RPBE//r2SCAN+rVV10 gives the reaction Ta(NtBu)(NMe2)3 → Ta(NMe2)3* + NtBu* (Ta(NtBu)(NMe2)3 = (tert-butylimido)tris(dimethylamido)tantalum) on bare ruthenium(0001) (1.01 nm² cell) (remark: not checked against measurements) a ΔE_rxn (separated reactants → adsorbed products) of 1.02 eV.
HSE06-D3(BJ)//r2SCAN+rVV10 predicts that the etch step (*O)3Si(CH3) + HF(g) → (*O)3SiF + CH4(g) (HF replacing CH3) on amorphous SiO2 with 4.1 Si-CH3 per nm² (at the Si that starts bonded to O at 1.61, O at 1.64, O at 1.66 and C at 1.84 Å, whose 1.84 Å bond breaks, 1.45 nm² cell) (remark: not checked against measurements; may include the release of crowding strain; one patch of a glass that a learned potential made; one site of one small amorphous model) has a ΔE_rxn with reactants and products at infinite separation of -1.55 eV, an energy of the adsorbed products relative to the separated reactants of -1.67 eV and a desorption energy of the gas-phase product of 0.12 eV.
rev-vdW-DF2 predicts that the reaction CH3OH* → CH2OH* + H* on Mo(110) (remark: not checked against measurements) has a reaction energy at infinite separation of the adsorbed species of -0.56 eV.
RPBE//rev-vdW-DF2 gives AlI₂(ads) → AlI(ads) + I(ads) on the Cu(111) surface (remark: this method puts whole depositions too far uphill) a reaction energy at infinite separation of the adsorbed species of -0.13 eV.
rev-vdW-DF2 predicts that the elementary step cyclo[CH₂CH₂CH₂CH₂CH₂CH₂CHCH]* → cyclo[CH₂CH₂CH₂CHCH₂CH₂CHCH]* + H* on the Al/Ir-terminated IrAl(110) surface (remark: not checked against measurements) has a reaction energy at infinite separation of the adsorbed species of 0.41 eV.
r2SCAN+rVV10 predicts that the reaction SiMe2(nOct)(NMe2) → SiMe2(nOct)* + NMe2* (SiMe2(nOct)(NMe2) = (dimethylamino)dimethyl(octyl)silane) on bare tungsten(110) (1.48 nm² cell) (remark: not checked against measurements) has an energy of the adsorbed products relative to the separated reactants, with surface annealing of -3.42 eV.
rev-vdW-DF2//r2SCAN+rVV10 predicts that the etch step *PtCl + *Cl → PtCl2(g) (the Pt is an adatom, and takes Cl from the terrace) on Pt(111) with 3.7 Cl/nm² on the terrace (1.07 nm² cell) (remark: not checked against measurements; its electronic state is in doubt) has an energy change of the surface reaction up to the adsorbed products, without desorption of -0.24 eV and a reaction energy with the product kept adsorbed in its lowest-energy geometry found of -0.50 eV.
r2SCAN+rVV10//rev-vdW-DF2 gives the reaction Ti(N(CH3)2)2(NH)Cl2* → Ti(N(CH3)2)2Cl2* + NH* on N/Ti-terminated TiN(100) (remark: this method puts whole depositions too far uphill) a reaction energy at infinite separation of the adsorbed species of 1.05 eV.
rev-vdW-DF2 gives CH₂(a) → CH(a) + H(a) on the Al-terminated (110) face of Al₃Ti (remark: not checked against measurements) a reaction energy at infinite separation of the adsorbed species of 0.23 eV.
r2SCAN+rVV10//rev-vdW-DF2 predicts that the surface reaction CCHCHCHCCHCHC_ads → CHCHCHC_ads + CCHCHC_ads on Rh(111) with a N precoverage of 4.0 × 10¹⁴ atoms/cm² (1.01 nm² cell) (remark: not checked against measurements; the layer rearranges into a higher form than its reference, and a lower one may exist; the slab's lower magnetic state isn't used) has a reaction energy at infinite separation of the adsorbed species of 0.55 eV.
optB88-vdW//rev-vdW-DF2 gives the reaction SiCl2F* → SiCl2* + F* on Mo/Si-terminated tetragonal MoSi2(110) (remark: not checked against measurements) a reaction energy at infinite separation of the adsorbed species of 0.67 eV.
ωB97M-V//r2SCAN+rVV10 gives the reaction Cl* + H* → HCl(g) (recombinative desorption; both atoms leave one Si atom) with both atoms from the first of two neighbouring top atoms that aren't dimerised (SiH-Cl and SiH-H) on Si(001)-(2×1):H surface, apart from the reacting sites (2.36 nm² cell) (remark: not checked against measurements) a reaction energy ΔE_r to the isolated products of 2.58 eV, a pre-desorption reaction energy (to adsorbed products) of 2.36 eV and a desorption energy of the gaseous product of 0.22 eV.